Simulation summary

Ag4 Ba1 Mg2 in I4/mmm, neutral antisite magnesium on the silver sublattice (Mg_Ag), 28-atom cell by HSE06 -> density of electronic states g(E) within roughly 0.4 eV on either side of the Fermi level 0.354 states/eV per atom
Ru5 Sn7 in I4mm, bismuth dopant on a tin site (Bi_Sn) (site 3 of 3), 14.3% Bi by vdW-DF3-opt1 (remark: doubtful: the average over energy may be far from the value at the Fermi level itself, and can even change the other way) -> density of electronic states g(E) within roughly 0.4 eV on either side of the Fermi level 0.724 states/eV per atom
Bi5 In5 Sn2 in C2/m, magnesium dopant on a bismuth site (Mg_Bi) (12-fold site), 1 in 15 by WC -> density of electronic states g(E) within roughly 0.4 eV on either side of the Fermi level 0.497 states/eV per atom
Ru1 Si2 V5 in P-4m2, aluminum dopant on a silicon site (Al_Si), 1 in 8 by r2SCAN -> density of electronic states g(E) within roughly 0.4 eV on either side of the Fermi level 0.577 states/eV per atom
Mo1 Rh2 Ti3 in P-3m1, silver dopant on a rhodium site (Ag_Rh) (next to 8 Ti), 1 in 12 by HSEsol -> density of electronic states g(E) within roughly 0.4 eV on either side of the Fermi level 0.360 states/eV per atom
As1 Sc3 Te3 in P21/m, antimony dopant on an arsenic site (Sb_As), 1 in 4 by BEEF-vdW -> density of electronic states g(E) within roughly 0.4 eV on either side of the Fermi level 0.204 states/eV per atom
Ru17PbB18 in R3m by r2SCAN -> density of electronic states g(E) within roughly 0.4 eV on either side of the Fermi level 0.311 states/eV per atom
germanium monosulfide in Amm2 by r2SCAN -> density of electronic states g(E) within roughly 0.4 eV on either side of the Fermi level 0.062 states/eV per atom